First-principles data

| formula | symmetry | case | functional | remark | result |
|---|---|---|---|---|---|
| tetragonal BiCuSeO | P4/nmm, tetragonal | -1% equibiaxial strain in (110) | DFT (PBEsol) | without LO-TO splitting | highest phonon wavenumber at q = 0 (without LO–TO splitting) 431 cm^-1 |
| orthorhombic Pb2HfTiO6 | Pmm2, orthorhombic | +0.5% equibiaxial strain in (100) | DFT (PBEsol) | - | average volume per atom 13.4 Å^3/atom |